Calculated properties

At the MS-B86bl level, AgCu2Ba3O6 in C2/m shows a calculated bandgap of 0.00 eV. At the GFN1-xTB (tight binding) level, wurtzite boron phosphide (+1% axial strain in the [11-20] direction) shows an E_strain of 1.248 meV atom⁻¹ and a σ (uniaxial, tension positive) of 3.324 GPa. According to MACE-MPA-0 (machine-learned potential), Ga3In2P3As2 in R3m has an elastic stiffness c44 of 26.22 GPa, a Hill-averaged Poisson ratio of 0.299, a Vickers hardness predicted by an empirical model of 4.566 GPa, a polycrystalline P-wave velocity of 4.761 km s⁻¹, a vt (polycrystal) of 2.548 km s⁻¹ and a Debye temperature ΘD from the average sound velocity of 292.5 K. When MgSiO3 (enstatite, Pbca) is measured, the band gap is 8.8 eV (300 K, normal-incidence specular reflectance). At the DD-PBE0 level, high-pressure clinoenstatite (MgSiO3) in C2/c shows a calculated bandgap of 8.56 eV.